Compound	Space group	System	Functional	Remark	E<sub>surf</sub> [J m⁻²]
monoclinic Ir-Bi compound IrBi2	C2/m	(001) surface plane, 5.8 Å film	r²SCAN	doubtful: the cells may differ in a second way, such as a distortion that only some of them made, so their differences needn't come from the stated change	0.5
tetragonal Cd<sub>2</sub>Hg<sub>2</sub>ZnSe<sub>5</sub> (100)	I-4m2, No. 119	4.2 Å film	PET-MAD-S 1.6 (machine-learned potential)	-	0.3
monoclinic AuAg<sub>3</sub> (010)	C2/m, No. 12	8.6 Å film	LDA	doubtful: it includes the strain energy of another functional's geometry	1.6
tetragonal Sc<sub>5</sub>RuAu<sub>4</sub> (110)	P4/mmm, No. 123	9.3 Å film	HSE	doubtful: it includes the strain energy of another functional's geometry	1.4
monoclinic Ti<sub>2</sub>W<sub>2</sub>C<sub>3</sub> (110)	C2/m, No. 12	8.7 Å film	GGA-PBEsol	-	3.3
tetragonal Cs<sub>2</sub>TcBr<sub>4</sub>I<sub>2</sub> (100)	I4/mmm, No. 139	7.8 Å film	r²SCAN	-	0.1
orthorhombic CsNa<sub>2</sub>F<sub>3</sub> (010)	Immm, No. 71	11.4 Å film	LDA	doubtful: it includes the strain energy of another functional's geometry	0.5
rhombohedral In<sub>6</sub>Al<sub>7</sub> (10-11)	R-3m, No. 166	14.3 Å film	mBEEF	doubtful: it includes the strain energy of another functional's geometry	0.6
hexagonal Y<sub>2</sub>Ni<sub>2</sub>Te (11-20)	P-6m2, No. 187	4.0 Å film	HSE03	doubtful: it includes the strain energy of another functional's geometry	1.0
Sc2Ag2Al	Cmmm	(110) surface, 4.2 Å film	PET-OMAD-S (machine-learned potential)	-	1.4
orthorhombic Ba<sub>5</sub>P<sub>4</sub> (001)	Cmce, No. 64	8.3 Å film	mBEEF	doubtful: it includes the strain energy of another functional's geometry	0.4
TlSe-type InGaTe<sub>2</sub> (100)	I4/mcm, No. 140	8.3 Å film	TM	doubtful: it includes the strain energy of another functional's geometry	0.3
tetragonal MgHf<sub>2</sub>Ir<sub>3</sub> (110)	P4/mmm, No. 123	6.7 Å film	MACE-MPA-0 (machine-learned potential)	-	1.5
monoclinic Pd<sub>5</sub>Al<sub>6</sub> (010)	C2/m, No. 12	12.6 Å film	r²SCAN+rVV10	doubtful: it includes the strain energy of another functional's geometry	1.6
monoclinic In<sub>3</sub>BAs<sub>2</sub>Sb<sub>2</sub> (010)	Cm, No. 8	6.3 Å film	r²SCAN+D4	doubtful: it includes the strain energy of another functional's geometry	0.6
tetragonal TiW<sub>4</sub> (110)	I4/m, No. 87	10.0 Å film	PET-MAD-S 1.6 (machine-learned potential)	-	4.1
tetragonal TiMo<sub>2</sub>Al<sub>2</sub> (100)	P4/mbm, No. 127	10.1 Å film	r²SCAN+SOC	-	2.8
orthorhombic Rb<sub>2</sub>KOCl (100)	Cmcm, No. 63	8.2 Å film	r²SCAN	-	0.3
monoclinic YbH<sub>2</sub>O<sub>2</sub>Cl (010)	P2<sub>1</sub>/m, No. 11	5.3 Å film	HSE	doubtful: it includes the strain energy of another functional's geometry	0.5
tetragonal Sr<sub>4</sub>Mg<sub>3</sub>Ag (110)	P4/mmm, No. 123	11.4 Å film	r²SCAN	-	0.5
Sc4PtCu2Al	R-3m	(11-20) surface, 6.9 Å film	PET-MAD-S 1.6 (machine-learned potential)	-	1.4
triclinic LaNiCu<sub>2</sub> (001)	P-1, No. 2	12.0 Å film	HSE	doubtful: it includes the strain energy of another functional's geometry	1.2
L21 YAg<sub>2</sub>In (110)	-	9.7 Å film	r²SCAN+rVV10	-	1.3
trigonal NaLiBe<sub>2</sub>P<sub>2</sub> (11-20)	P-3m1, No. 164	7.3 Å film	GGA-PBEsol	-	0.8
monoclinic CuInGa<sub>3</sub> (010)	P2<sub>1</sub>/m, No. 11	5.8 Å film	r²SCAN+SOC	-	0.7
rutile IrO<sub>2</sub> (100)	-	4.5 Å film	r²SCAN	doubtful: it includes the strain energy of another functional's geometry	2.2
rhombohedral CsAuF<sub>6</sub> (11-20)	R-3m, No. 166	12.1 Å film	HSE	-	0.1
tetragonal FePd<sub>2</sub>Ni<sub>5</sub> (100)	I4/mmm, No. 139	3.6 Å film	HSE	doubtful: it includes the strain energy of another functional's geometry	1.6
YScIrNi	F-43m	(110) surface, 6.9 Å film	HSE	doubtful: it includes the strain energy of another functional's geometry	1.4
W5As4	I4/m	(110) surface, 13.6 Å film	PET-MAD-S 1.6 (machine-learned potential)	-	1.1
HfCo6Zn5	Cmmm	(010) surface, 12.2 Å film	BEEF-vdW	doubtful: it includes the strain energy of another functional's geometry	1.8
MgCdZnTe3	Cm	(010) surface, 8.9 Å film	PET-OMat-S (machine-learned potential)	-	0.2